Simulation summary

According to r2SCAN meta-GGA, Be3CdO4 (space group I-42m) has a density ρ of 4.840 g/cm³, a mean nearest-neighbor separation of 1.736 Å, a unit cell dimension a of 4.227 Å, a lattice constant c of 7.814 Å and a ⟨d⟩ from the Cd site to its 4 NNs of 2.100 Å.
According to DFT (PBE), Lu3C2I (space group P-3m1) has a density ρ of 9.585 g/cm³, a mean nearest-neighbor separation of 2.549 Å, a unit cell dimension a of 3.644 Å, a lattice constant c of 10.18 Å and a mean distance between the Lu site and its first-shell neighbors of 2.479 Å.
According to DFT (PBEsol), cubic perovskite LaScO3 (space group Pm-3m) has a density ρ of 5.888 g/cm³, a mean nearest-neighbor separation of 2.181 Å, a unit cell dimension a of 4.029 Å and a minimum Sc–neighbor distance d_min of 2.014 Å. In experiments on LaScO3 (perovskite, Pnma), the density is 5.786 g/cm³ (from unit-cell volume).
According to DFT (PBE), InAg4Ge (space group P-6m2) has a density ρ of 8.912 g/cm³, a mean nearest-neighbor separation of 2.807 Å, a unit cell dimension a of 4.770 Å, a lattice constant c of 5.853 Å and a mean distance between the Ag site and its first-shell neighbors of 2.978 Å.